| Crystal | Space group | Functional | Density of states at the Fermi level [per eV per atom] |
|---|---|---|---|
| ordered Y₃In₁.₅Al₀.₅ | P2₁/m, monoclinic | r²SCAN | 0.55 |
| Al₂CaSi₂ | P-3m1, trigonal | r²SCAN | 0.091 |